Simulation summary

Compound & Space group & System & Method & Remark & Result \\
\hline
amorphous Al3V & - & melt-quenched & LDA on PBEsol geometries & a learned potential made the glass & density of states at the Fermi energy N(E$_F$) 0.59 states/(eV atom); energy above the I4/mmm crystal 0.240 eV/atom \\
aqueous cleavage of the Ga-O bond of Ga(OH)2(H2O)-OSn(OH)3 (a cluster model of an oxide of In, Ga, Zn or Sn, such as IGZO or ITO) by water & - & 3 further explicit waters, in pure water, hydrolysis & r²SCAN-D4/SMD//B3LYP-D4 & this method missed its lab check; the metal has fewer neighbors than in many solids, so may react far more easily than its film; the metal may hold too few waters; ωB97M-V's barriers on metals are below measured ones; forms with a further bridge, which can be much lower, were left out & maximum Gibbs energy rise from the reactants or any minimum to a later transition state at 25 °C 26.0 kJ/mol; log10 of the Eyring rate constant per bond (s⁻¹) in pure water at 25 °C 8.2 \\
diamond cubic silicon & - & N$_\text{i}$, neutral, 1 unpaired electron, 1e20 defects/cm³ & r²SCAN + T-matrix and Boltzmann transport & this method missed its lab check; leaves out scattering by the defect's spin or reorientation & 200 K lattice thermal conductivity 160 W/(m K); 400 K lattice thermal conductivity 75.3 W/(m K); 600 K lattice thermal conductivity 50.8 W/(m K) \\
r-TiO$_2$ (rutile phase) & - & (101) film strained 50% of the way to the lattice of SnO2, space group P1, the ideal rutile cell's axes, single domain at 0 K and fixed strain & r²SCAN+rVV10 with PBEsol's Born charges and ε∞ & this method missed its lab check; its symmetry isn't settled; undoped rutile TiO2 comes out much too soft & minimum eigenvalue of the total (electronic + ionic) dielectric tensor 140; middle eigenvalue of ε$_{static}$ 172; largest principal zero-frequency dielectric constant 451 \\
2×1-reconstructed Ge(100) with both atoms of each dimer terminated by one H apiece & - & Ge2H6 adsorbed, 1.28 nm² cell, gas at 10 Pa & transition-state theory on optB88-vdW//r²SCAN+rVV10 & not checked against measurements & log10 of the equilibrium fractional coverage by the intact molecule at 250 °C, ignoring reactions -8.1 \\
a-In-Zn-O (cation ratio In:Zn = 1:5) & - & Zn atom (neighbours O at 1.86, 1.90 and 1.95 Å; nearest metal Zn at 2.68 Å; 2.42 Å from the defect) at an O vacancy (charge +1; the missing O was bonded to 1 In and 3 Zn; nearest metals Zn at 2.0 Å, In at 2.0 Å, Zn at 2.3 Å, Zn at 2.4 Å and Zn at 3.6 Å) & HSE06 on r²SCAN geometries & a learned potential made the glass; this form is never the stable one in HSE06 & s contribution to the local spin moment in the PAW sphere 0.003 electrons; p spin population ρ$_p$ inside the atom's PAW sphere 0.010 electrons; d-orbital spin population in the atom's PAW sphere 0.006 electrons \\
cyclo[C(C)CHCHCHCH] adsorbed on Ni-terminated δ-Ni2Si(100) (axes b < a < c) & - & - & rev-vdW-DF2 & - & nearest surface Ni distance from adsorbate C 1.85 angstrom; nearest surface Si distance from adsorbate C 2.08 angstrom; maximum C-C bond length within the adsorbate 1.48 angstrom \\
amorphous HfO2 with 6.7 OH per nm² & - & inhibitor layer of aniline (bound by aniline + OH* → C6H6N* + H2O), 1.19 nm² cell & ωB97M-V//r²SCAN+rVV10 & r2SCAN+rVV10 missed its lab check on layers' densities and losses; one patch of a glass that a learned potential made; the full layer is unfavourable at 200 °C and 100 Pa & reaction energy per added molecule from 3.3 to 4.2 per nm² 0.54 eV; reaction energy per added molecule from 4.2 to 5 per nm² 1.10 eV \\
the gas-phase reaction SiBr(CH3)3 → SiBr(CH3)2 + CH3 & - & - & RPBE//PBE0-D3(BJ) & not checked against measurements & ΔH$_r$(T = 298 K) 334.6 kJ/mol \\
a-In-Ga-O (cation ratio In:Ga = 2:1) & - & O atom (bonded to 2 In and 2 Ga; 3.90 Å from the defect) at interstitial H (charge +1; as a hydroxyl; nearest metals In at 2.5 Å, In at 2.6 Å, Ga at 2.6 Å, In at 2.6 Å and In at 2.7 Å) & r2SCAN & not checked against measurements; a learned potential made the glass; without the cell's charged background, about 0.2 eV higher per unit of positive charge; with the core hole its sign may differ & initial-state contribution to the O 1s binding energy shift from the average over O atoms in the defect-free film 0.33 eV; O 1s binding energy shift without final-state effects, relative to the same atom in the absence of the defect 0.21 eV \\
decomposition of surface-bound CH$_3$C(O)$_2$CHC(CH$_2$)O to surface-bound CH$_3$C(O)$_2$CC(CH$_2$)O and hydrogen adatom on Mo(111) & - & - & r²SCAN+rVV10//rev-vdW-DF2 & not checked against measurements & ΔE of reaction with adsorbates at infinite separation -0.23 eV \\
the reaction Rh(acac)* + H* → Rh* + Hacac* on Si-terminated MnP-type RhSi(011) (axes b < a < c) & - & Hacac: acetylacetone (enol), acac: acetylacetonate & RPBE//rev-vdW-DF2 & this method puts whole depositions too far uphill & ΔE of reaction with adsorbates at infinite separation 1.14 eV \\
hydroxyl-covered (0001) face of alpha-Al$_2$O$_3$ with 15.3 bridged OH groups/nm² & - & band of the bend of OH bonded to two Al (the 3rd highest in wavenumber of 3 such; one mode per cell) at the reacting site before the step O-H* + SiMe3(NMe2) → O-SiMe3* + HNMe2, 1.4 nm² cell & rev-vdW-DF2 & not checked against measurements; less sure, as it couples to atoms that were held & per-cell infrared absorption intensity for light polarized normal to the surface 4.9 km/mol \\
GeCl$_2$ adsorbed on the bare (111) facet of Cu & - & coverage 1.14 per nm², intact & rev-vdW-DF2 & the same calculation in r2SCAN+rVV10 missed its lab check; at best metastable, as a reacted form is lower in r2SCAN+rVV10 & binding energy to the surface (negative if bound) -1.50 eV \\
4H-silicon carbide & P6$_3$mc & O$_\text{C}$, 4H polytype, hexagonal (h) C site, neutral, O relaxed off the site & HSE06 & from a small supercell, whose images affect the defect strongly & on-site force constant of O along the softest direction 8.4 eV/Å²; on-site IFC of O (intermediate axis) 13.8 eV/Å²; on-site IFC of O (stiffest axis) 22.1 eV/Å² \\
amorphous In-Ga-Zn oxide (In:Ga:Zn = 1:1:4) & - & O atom (bonded to 2 Ga and 2 Zn; to 2 Ga and 1 Zn without the defect; 2.93 Å from the defect) at an O vacancy (charge 0; the missing O was bonded to 1 In, 1 Ga and 1 Zn; nearest metals Ga at 1.4 Å, Zn at 1.5 Å, In at 2.8 Å, Ga at 3.3 Å and Zn at 3.5 Å) & r2SCAN & not checked against measurements; a learned potential made the glass; with the core hole its sign may differ & initial-state contribution to the O 1s binding energy shift from the average over O atoms in the defect-free film 0.08 eV; O 1s binding energy shift without final-state effects, relative to the same atom in the absence of the defect -0.10 eV \\
the second transition state in the aqueous cleavage of the Si-N bond of Si(NHSiH3)2(OH)-NHSiH3 (a cluster model of silicon nitride) by HCl & - & 3 further explicit waters, etchant at 1 mol/L, its parts already together, associative path; at this point: Si-N breaks & ωB97M-V/SMD//B3LYP-D4 & - & bond order (Wiberg) of the Si–N linkage to the departing fragment 0.17; charge of the central Si in Knizia's intrinsic atomic orbital scheme 1.66 e; IAO atomic charge on the departing N atom -0.99 e \\
gaseous Sn(SiH3)2 & - & name: bis(silyl)tin & PBE0-D3(BJ)//ωB97X-D3(BJ) & not checked against measurements & IE_v 8.17 eV; adiabatic ionization energy (rearranged cation) 7.31 eV; vertical first electron affinity 1.76 eV; adiabatic electron affinity 1.95 eV; VDE of the anion 2.04 eV \\
gas-phase ion-pair formation e⁻ + nacnac → CH3NC(CH3)CHC(CH3)N⁺ (rearranged) + CH3⁻ + e⁻ & - & parent molecule: the neutral radical of the N,N'-dimethyl-2,4-pentanediiminato ligand & ωB97M-V//ωB97X-D3(BJ) & not checked against measurements & thermodynamic energy threshold E$_{thr}$ at 0 K 8.38 eV \\
La-doped wurtzite AlN with La on 4.17% of cation sites & - & stress-free, one quasi-random Al46La2N48 cell & PBEsol & the same calculation in r2SCAN+rVV10 missed its lab check & basal-plane high-frequency permittivity ε$_∞$,11, 3 ∥ c 4.83; ε$_∞$ parallel to c 5.03 \\
gaseous AsHF & - & name: fluorohydridoarsenic & CCSD(T)//ωB97X-D3(BJ) & not checked against measurements & IE_v 9.28 eV; adiabatic ionization potential 9.20 eV; vertical first electron affinity 1.10 eV; adiabatic electron affinity 1.22 eV; VDE of the anion 1.30 eV \\
a-SiO$_2$ & - & one Ar atom, at one cell's bottleneck, in a ring of 9 Si and 9 O atoms, centred 2.57 Å from the nearest atom of the undisturbed glass, closest contact Ar to O 2.78 Å & r²SCAN+rVV10 & not checked against measurements; a learned potential made the glass & permeation energy barrier ΔE$_{perm}$ (top of the easiest pathway through the glass, with the free gas as zero) 0.15 eV; energy barrier for diffusion along the easiest path through the glass (highest point minus lowest-energy site) 0.40 eV; ΔZPE (permeation barrier) 0.02 eV \\
gas-phase reaction SiBrI3 → SiBrI2 + I & - & - & a collision-limit estimate on ωB97M-V//PBE0-D3(BJ) with Lindemann falloff & not checked against measurements & log10 of the upper limit to the rate constant in s⁻¹ at 300 °C in 100 Pa of N$_2$ -8.9 \\
substrate-free Hf$_{0.5}$Zr$_{0.5}$O$_2$ film with a thickness of 6 cation layers, cut parallel to the (001) plane of the polar Pca21 crystal & - & polar axis c, Hf and Zr in alternate planes, with 4 H2O taken up on each face and 1 × (H⁺ taken off on the positive face and H⁺ added on the negative face) per 26 Å² cell & r²SCAN+rVV10 & not checked against measurements; some molecules are loosely bound and turn easily; sensitive to the arrangement of H; the k-mesh can miss a band edge & electron affinity (EA) based on the bulk conduction band edge, on the face with positive polarisation charge 1.99 eV; electron affinity of the P− face measured from the bulk E$_C$ 2.14 eV \\